Relaxed structures from a DFT study of CHCNH adsorbed on Co/Si-terminated CoSi2(110)

They can include metastable forms and reference structures, such as a clean host or a free molecule. Learned potentials proposed many of the starting structures, and made any amorphous part.

A slab (C2Co30H2NSi60), relaxed in rev-vdW-DF2 with the first 54 atoms held:
95
Lattice="11.3475 0 0 -3.7825 10.6985 0 0 0 22.5" pbc="T T F"
Co 0 0 6
Si 6.935 0.446 6
Si 9.456 1.337 6
Co 5.043 1.783 6
Si 0.63 2.229 6
Si 3.152 3.12 6
Co -1.261 3.566 6
Si 5.674 4.012 6
Si 8.195 4.904 6
Co 3.783 5.349 6
Si -0.63 5.795 6
Si 1.891 6.687 6
Co -2.522 7.132 6
Si 4.413 7.578 6
Si 6.935 8.47 6
Co 2.522 8.915 6
Si -1.891 9.361 6
Si 0.63 10.253 6
Si 1.261 0.446 7.891
Co 8.195 0.892 7.891
Si 3.783 1.337 7.891
Si 6.304 2.229 7.891
Co 1.891 2.675 7.891
Si 8.826 3.12 7.891
Si 0 4.012 7.891
Co 6.935 4.458 7.891
Si 2.522 4.904 7.891
Si 5.043 5.795 7.891
Co 0.63 6.241 7.891
Si 7.565 6.687 7.891
Si -1.261 7.578 7.891
Co 5.674 8.024 7.891
Si 1.261 8.47 7.891
Si 3.782 9.361 7.891
Co -0.63 9.807 7.891
Si 6.304 10.253 7.891
Co 0 0 9.783
Si 6.935 0.446 9.783
Si 9.456 1.337 9.783
Co 5.043 1.783 9.783
Si 0.63 2.229 9.783
Si 3.152 3.12 9.783
Co -1.261 3.566 9.783
Si 5.674 4.012 9.783
Si 8.195 4.904 9.783
Co 3.783 5.349 9.783
Si -0.63 5.795 9.783
Si 1.891 6.687 9.783
Co -2.522 7.132 9.783
Si 4.413 7.578 9.783
Si 6.935 8.47 9.783
Co 2.522 8.915 9.783
Si -1.891 9.361 9.783
Si 0.63 10.253 9.783
Co 1.892 2.66 11.608
Co 0.62 6.253 11.637
Si -1.23 7.609 11.637
Co -0.62 9.827 11.609
Si 1.257 0.444 11.691
Co 8.2 0.883 11.654
Si 3.784 1.351 11.679
Si 6.321 2.219 11.667
Si 8.838 3.11 11.688
Si 0.008 4.025 11.675
Co 6.961 4.47 11.725
Si 2.489 4.891 11.671
Si 4.974 5.778 11.723
Si 7.606 6.688 11.711
Co 5.656 7.988 11.725
Si 1.272 8.48 11.694
Si 3.777 9.368 11.676
Si 6.313 10.255 11.692
Si 5.568 4.002 13.442
Si 7.049 8.537 13.435
Si 6.893 0.45 13.54
Si 9.478 1.365 13.511
Co 5.019 1.803 13.519
Si 0.678 2.254 13.532
Co -1.213 3.569 13.525
Co -2.396 7.27 13.499
Co 2.551 8.9 13.548
Si 0.651 10.258 13.52
Co 0.025 0.038 13.579
Si 3.075 3.117 13.566
Si 8.328 4.99 13.56
Si -0.601 5.81 13.61
Si 1.804 6.723 13.577
Si 4.42 7.54 13.623
Si -1.798 9.473 13.578
Co 3.577 5.317 13.658
C 6.002 5.345 14.728
C 4.888 6.222 14.958
N 7.288 5.391 15.073
H 7.608 6.109 15.739
H 4.663 6.576 15.977

A slab (C2Co30H2NSi60), relaxed in rev-vdW-DF2 with the first 54 atoms held:
95
Lattice="11.3475 0 0 -3.7825 10.6985 0 0 0 22.5" pbc="T T F"
Co 0 0 6
Si 6.935 0.446 6
Si 9.456 1.337 6
Co 5.043 1.783 6
Si 0.63 2.229 6
Si 3.152 3.12 6
Co -1.261 3.566 6
Si 5.674 4.012 6
Si 8.195 4.904 6
Co 3.783 5.349 6
Si -0.63 5.795 6
Si 1.891 6.687 6
Co -2.522 7.132 6
Si 4.413 7.578 6
Si 6.935 8.47 6
Co 2.522 8.915 6
Si -1.891 9.361 6
Si 0.63 10.253 6
Si 1.261 0.446 7.891
Co 8.195 0.892 7.891
Si 3.783 1.337 7.891
Si 6.304 2.229 7.891
Co 1.891 2.675 7.891
Si 8.826 3.12 7.891
Si 0 4.012 7.891
Co 6.935 4.458 7.891
Si 2.522 4.904 7.891
Si 5.043 5.795 7.891
Co 0.63 6.241 7.891
Si 7.565 6.687 7.891
Si -1.261 7.578 7.891
Co 5.674 8.024 7.891
Si 1.261 8.47 7.891
Si 3.782 9.361 7.891
Co -0.63 9.807 7.891
Si 6.304 10.253 7.891
Co 0 0 9.783
Si 6.935 0.446 9.783
Si 9.456 1.337 9.783
Co 5.043 1.783 9.783
Si 0.63 2.229 9.783
Si 3.152 3.12 9.783
Co -1.261 3.566 9.783
Si 5.674 4.012 9.783
Si 8.195 4.904 9.783
Co 3.783 5.349 9.783
Si -0.63 5.795 9.783
Si 1.891 6.687 9.783
Co -2.522 7.132 9.783
Si 4.413 7.578 9.783
Si 6.935 8.47 9.783
Co 2.522 8.915 9.783
Si -1.891 9.361 9.783
Si 0.63 10.253 9.783
Co 8.191 0.869 11.601
Co 6.901 4.438 11.628
Co 0.59 6.23 11.611
Co 5.709 8.026 11.591
Si 1.279 0.447 11.679
Si 3.816 1.343 11.732
Si 6.293 2.208 11.72
Si 8.794 3.105 11.69
Si -0.038 4.014 11.692
Si 2.496 4.97 11.658
Si 5.054 5.814 11.675
Si 7.576 6.662 11.691
Si -1.282 7.575 11.696
Si 1.286 8.407 11.658
Si 3.813 9.332 11.669
Si 6.312 10.258 11.684
Co 1.935 2.708 11.752
Co -0.574 9.82 11.758
Si 0.466 2.193 13.389
Si 7.011 0.332 13.538
Co 3.733 5.588 13.521
Si -0.633 5.775 13.548
Co 2.624 8.695 13.528
Si -1.968 9.326 13.488
Co 7.541 10.695 13.545
Si 9.356 1.296 13.575
Si 3.197 3.359 13.553
Co 10.007 3.557 13.562
Si 5.649 4.106 13.602
Si 8.072 4.864 13.576
Si 1.673 6.588 13.636
Co 8.816 7.088 13.559
Si 4.691 7.679 13.643
Si 6.934 8.447 13.564
Si 0.78 10.07 13.607
Co 5.083 1.759 13.661
C 3.769 1.695 14.977
C 4.378 0.477 15.147
N 2.856 2.599 15.211
H 2.061 2.456 15.845
H 4.922 0.212 16.061

A slab (C2Co30H2NSi60), relaxed in rev-vdW-DF2 with the first 54 atoms held:
95
Lattice="11.3475 0 0 -3.7825 10.6985 0 0 0 22.5" pbc="T T F"
Co 0 0 6
Si 6.935 0.446 6
Si 9.456 1.337 6
Co 5.043 1.783 6
Si 0.63 2.229 6
Si 3.152 3.12 6
Co -1.261 3.566 6
Si 5.674 4.012 6
Si 8.195 4.904 6
Co 3.783 5.349 6
Si -0.63 5.795 6
Si 1.891 6.687 6
Co -2.522 7.132 6
Si 4.413 7.578 6
Si 6.935 8.47 6
Co 2.522 8.915 6
Si -1.891 9.361 6
Si 0.63 10.253 6
Si 1.261 0.446 7.891
Co 8.195 0.892 7.891
Si 3.783 1.337 7.891
Si 6.304 2.229 7.891
Co 1.891 2.675 7.891
Si 8.826 3.12 7.891
Si 0 4.012 7.891
Co 6.935 4.458 7.891
Si 2.522 4.904 7.891
Si 5.043 5.795 7.891
Co 0.63 6.241 7.891
Si 7.565 6.687 7.891
Si -1.261 7.578 7.891
Co 5.674 8.024 7.891
Si 1.261 8.47 7.891
Si 3.782 9.361 7.891
Co -0.63 9.807 7.891
Si 6.304 10.253 7.891
Co 0 0 9.783
Si 6.935 0.446 9.783
Si 9.456 1.337 9.783
Co 5.043 1.783 9.783
Si 0.63 2.229 9.783
Si 3.152 3.12 9.783
Co -1.261 3.566 9.783
Si 5.674 4.012 9.783
Si 8.195 4.904 9.783
Co 3.783 5.349 9.783
Si -0.63 5.795 9.783
Si 1.891 6.687 9.783
Co -2.522 7.132 9.783
Si 4.413 7.578 9.783
Si 6.935 8.47 9.783
Co 2.522 8.915 9.783
Si -1.891 9.361 9.783
Si 0.63 10.253 9.783
Co 8.231 0.916 11.609
Co 6.912 4.435 11.59
Co 0.685 6.273 11.621
Co 5.659 8.019 11.644
Si 1.267 0.459 11.672
Si 3.773 1.291 11.688
Si 6.322 2.205 11.673
Co 1.867 2.688 11.736
Si 8.835 3.137 11.7
Si 0.001 4.073 11.676
Si 2.539 4.931 11.69
Si 5.043 5.795 11.685
Si 7.537 6.661 11.678
Si -1.24 7.507 11.67
Si 1.266 8.509 11.714
Si 3.777 9.4 11.709
Co -0.678 9.756 11.68
Si 6.292 10.238 11.672
Si 3.329 3.155 13.418
Co 5.133 1.692 13.536
Co 3.803 5.404 13.542
Co 8.88 6.806 13.518
Si -1.983 9.042 13.528
Co -3.703 10.656 13.518
Si 7.18 0.571 13.63
Si 9.502 1.389 13.575
Si 0.509 2.317 13.612
Co -1.313 3.778 13.556
Si 5.683 3.985 13.575
Si 7.938 4.733 13.642
Si -0.37 5.878 13.645
Si 1.926 6.809 13.571
Si 4.381 7.692 13.567
Si 6.951 8.374 13.579
Co 2.442 9.138 13.585
Si 0.35 10.315 13.66
C 1.496 0.418 14.705
C -1.207 10.139 14.908
N 1.426 1.691 15.111
H 2.145 2.107 15.721
H -0.915 9.874 15.934

A slab (C2Co30H2NSi60), relaxed in rev-vdW-DF2 with the first 54 atoms held:
95
Lattice="11.3475 0 0 -3.7825 10.6985 0 0 0 22.5" pbc="T T F"
Co 0 0 6
Si 6.935 0.446 6
Si 9.456 1.337 6
Co 5.043 1.783 6
Si 0.63 2.229 6
Si 3.152 3.12 6
Co -1.261 3.566 6
Si 5.674 4.012 6
Si 8.195 4.904 6
Co 3.783 5.349 6
Si -0.63 5.795 6
Si 1.891 6.687 6
Co -2.522 7.132 6
Si 4.413 7.578 6
Si 6.935 8.47 6
Co 2.522 8.915 6
Si -1.891 9.361 6
Si 0.63 10.253 6
Si 1.261 0.446 7.891
Co 8.195 0.892 7.891
Si 3.783 1.337 7.891
Si 6.304 2.229 7.891
Co 1.891 2.675 7.891
Si 8.826 3.12 7.891
Si 0 4.012 7.891
Co 6.935 4.458 7.891
Si 2.522 4.904 7.891
Si 5.043 5.795 7.891
Co 0.63 6.241 7.891
Si 7.565 6.687 7.891
Si -1.261 7.578 7.891
Co 5.674 8.024 7.891
Si 1.261 8.47 7.891
Si 3.782 9.361 7.891
Co -0.63 9.807 7.891
Si 6.304 10.253 7.891
Co 0 0 9.783
Si 6.935 0.446 9.783
Si 9.456 1.337 9.783
Co 5.043 1.783 9.783
Si 0.63 2.229 9.783
Si 3.152 3.12 9.783
Co -1.261 3.566 9.783
Si 5.674 4.012 9.783
Si 8.195 4.904 9.783
Co 3.783 5.349 9.783
Si -0.63 5.795 9.783
Si 1.891 6.687 9.783
Co -2.522 7.132 9.783
Si 4.413 7.578 9.783
Si 6.935 8.47 9.783
Co 2.522 8.915 9.783
Si -1.891 9.361 9.783
Si 0.63 10.253 9.783
Co 1.888 2.653 11.613
Co 0.661 6.219 11.64
Co -0.638 9.817 11.606
Si 1.252 0.429 11.685
Co 8.19 0.912 11.664
Si 3.786 1.335 11.69
Si 6.294 2.226 11.68
Si 8.845 3.112 11.674
Si 0.001 3.999 11.691
Co 6.962 4.51 11.749
Si 2.533 4.871 11.689
Si 5.005 5.811 11.698
Si 7.623 6.719 11.715
Si -1.224 7.575 11.676
Co 5.636 8.043 11.712
Si 1.244 8.455 11.667
Si 3.759 9.388 11.675
Si 6.29 10.268 11.663
Si 5.596 3.911 13.419
Si 6.885 0.417 13.498
Si 9.514 1.333 13.532
Si 0.625 2.198 13.523
Si 6.99 8.427 13.49
Co 2.457 8.919 13.511
Si -1.828 9.344 13.543
Si 0.572 10.226 13.534
Co 7.577 10.644 13.528
Co 5.011 1.751 13.578
Si 3.055 3.029 13.572
Co -1.263 3.569 13.558
Si 8.239 4.878 13.6
Co 3.751 5.216 13.564
Si -0.517 5.751 13.581
Si 1.89 6.659 13.588
Co -2.314 7.147 13.626
Si 4.28 7.552 13.561
C 6.619 6.979 14.676
N 7.785 6.161 14.901
C 5.294 6.732 14.931
H 4.924 6.051 15.714
H 8.016 5.915 15.872

A slab (C2Co30H2NSi60), relaxed in rev-vdW-DF2 with the first 54 atoms held:
95
Lattice="11.3475 0 0 -3.7825 10.6985 0 0 0 22.5" pbc="T T F"
Co 0 0 6
Si 6.935 0.446 6
Si 9.456 1.337 6
Co 5.043 1.783 6
Si 0.63 2.229 6
Si 3.152 3.12 6
Co -1.261 3.566 6
Si 5.674 4.012 6
Si 8.195 4.904 6
Co 3.783 5.349 6
Si -0.63 5.795 6
Si 1.891 6.687 6
Co -2.522 7.132 6
Si 4.413 7.578 6
Si 6.935 8.47 6
Co 2.522 8.915 6
Si -1.891 9.361 6
Si 0.63 10.253 6
Si 1.261 0.446 7.891
Co 8.195 0.892 7.891
Si 3.783 1.337 7.891
Si 6.304 2.229 7.891
Co 1.891 2.675 7.891
Si 8.826 3.12 7.891
Si 0 4.012 7.891
Co 6.935 4.458 7.891
Si 2.522 4.904 7.891
Si 5.043 5.795 7.891
Co 0.63 6.241 7.891
Si 7.565 6.687 7.891
Si -1.261 7.578 7.891
Co 5.674 8.024 7.891
Si 1.261 8.47 7.891
Si 3.782 9.361 7.891
Co -0.63 9.807 7.891
Si 6.304 10.253 7.891
Co 0 0 9.783
Si 6.935 0.446 9.783
Si 9.456 1.337 9.783
Co 5.043 1.783 9.783
Si 0.63 2.229 9.783
Si 3.152 3.12 9.783
Co -1.261 3.566 9.783
Si 5.674 4.012 9.783
Si 8.195 4.904 9.783
Co 3.783 5.349 9.783
Si -0.63 5.795 9.783
Si 1.891 6.687 9.783
Co -2.522 7.132 9.783
Si 4.413 7.578 9.783
Si 6.935 8.47 9.783
Co 2.522 8.915 9.783
Si -1.891 9.361 9.783
Si 0.63 10.253 9.783
Co 8.135 0.913 11.646
Co 1.887 2.647 11.629
Co 6.914 4.44 11.633
Si 1.208 0.443 11.729
Si 3.777 1.337 11.674
Si 8.817 3.13 11.684
Si -0.036 4.008 11.678
Si 2.553 4.895 11.693
Si 5.045 5.822 11.688
Co 0.636 6.21 11.663
Si 7.562 6.674 11.675
Si -1.247 7.552 11.661
Co 5.727 8.074 11.657
Si 1.281 8.431 11.654
Si 3.812 9.374 11.65
Co -0.604 9.795 11.711
Si 6.222 2.217 11.751
Si 6.309 10.339 11.752
Si 0.645 2.441 13.516
Si 5.675 3.996 13.51
Si 8.165 4.908 13.54
Si -0.703 5.8 13.505
Si 1.95 6.707 13.485
Co 8.782 7.149 13.516
Si 4.475 7.564 13.54
Co 2.621 8.889 13.482
Si -1.93 9.333 13.472
Si 0.786 10.176 13.546
Si 6.889 0.482 13.608
Si 9.277 1.361 13.578
Si 3.015 3.199 13.583
Co 10.046 3.56 13.575
Co 3.814 5.35 13.583
Si 6.95 8.585 13.582
Co 4.845 1.827 13.652
Co 11.257 0.238 13.756
C -1.524 10.634 14.812
C 3.639 0.324 14.91
N 1.133 0.388 15.345
H 4.031 0.713 15.86
H 1.22 1.154 16.028
